Ba3SrH4N4 [Imm2] by DFT-PBEsol -> longitudinal speed of sound in a polycrystal 3.668 km/s, transverse speed of sound in a polycrystal 1.811 km/s, elastic Debye temperature 235.8 K
BaAuSn3 [I4mm] by DFT (LDA) -> density of states within about 0.4 eV of the Fermi level 0.285 states/eV per atom
CsKBr2 [R-3m] by DFT (r2SCAN) -> hole mass (harmonic mean over directions) 1.628 m_e
PbO2 [I4/m], uniaxially strained by -1.5% along [110] by hybrid DFT (HSE06) -> calculated smallest direct gap 1.643 eV, energy relative to the unstrained cell 0.616 meV/atom, uniaxial stress, positive in tension -0.696 GPa
Ge2PN3 [P21] by GW (G0W0@HSE06) -> calculated band gap 1.51 eV
NaAgIn2S4 [I-4] by DFT-PBEsol -> hole mass (harmonic mean over directions) 0.486 m_e, shear modulus (Hill average) 12.16 GPa, Young's modulus (Hill average) 33.65 GPa, elastic constant C11 60.75 GPa, elastic constant C12 43.78 GPa
Pt5Ag [Cmmm] by MACE-MPA-0 (machine-learned potential) -> volume 15.8 Å³/atom
YAlO3 perovskite, -2.4% biaxial strain parallel to (001), zero out-of-plane strain by HISS -> calculated smallest direct gap 8.152 eV
CaInN [P4/nmm] by optB88-vdW -> calculated band gap 0.00 eV
FeTaTe3 [P2_1/m] by MS-B86bl -> density of states within about 0.4 eV of the Fermi level 0.546 states/eV per atom, spin polarisation near the Fermi level -22.91 %, largest spin moment on one atom 2.445 μB
Zr3TiS8 [R-3m] by WC (remark: doubtful: the gap is so narrow that the bands may be crossed or inverted) -> calculated band gap 0.03 eV
BaCaAu2Ag2 [P-3m1], P = 8 GPa by SevenNet-l3i5 (machine-learned potential) (remark: without LO-TO splitting) -> highest zone-center phonon frequency 188 cm-1
InAl2P2As [P3m1] by DFT-PBEsol -> elastic constant C13 41.18 GPa, elastic constant C33 144.8 GPa, elastic constant C44 32.50 GPa, Poisson's ratio (Hill average) 0.283, Vickers hardness (empirical estimate) 5.685 GPa, longitudinal speed of sound in a polycrystal 5.793 km/s
Y3PtAl3Sn2 [P-62m] by MS2 -> density of states within about 0.2 eV of the Fermi level 0.485 states/eV per atom
LaAgOSe [P4/nmm] by vdW-DF-C09 -> formation energy -2.15 eV/atom
B2 CoAl by MACE-MPA-0 (machine-learned potential) -> volume 11.6 Å³/atom
Hf2Zr3Ga [P4/mmm] by DFT-PBEsol -> phonon-limited resistivity at 300 K 50.2 μΩ cm
Zr6AlGa2C3 [C2/m] by HSE03 -> calculated band gap 0.00 eV
NiPbF6 [R-3] by DFT-PBEsol (remark: doubtful: the gap is so narrow that the bands may be crossed or inverted) -> calculated band gap 0.11 eV
KGaSi [P6_3/mmc] by DFT-PBEsol -> volume 26.6 Å³/atom
RbNa2SbO4 [I-42m] by RS-DDH -> calculated band gap 6.20 eV
La4P3Se [I4/mmm] by LAK -> formation energy -1.97 eV/atom
In3GaN4 [P-4m2] by DFT-PBEsol -> formation energy -0.10 eV/atom
Ag2Ga2TeSe3 [C2] by DFT (LDA) -> formation energy -0.34 eV/atom